Q: What does PBE0-D3(BJ) give for gaseous [V(iPr)4]2 (remark: a ground state's spin is unsure)?
A: The shortest V-C distance (centre to ligand) is 2.018 Å, the longest V-C distance (centre to ligand) is 2.039 Å, the intrinsic atomic orbital charge on the central V is 1.23 e, the Bader charge on the central V is 1.66 e and the distance between the two central atoms is 6.841 Å.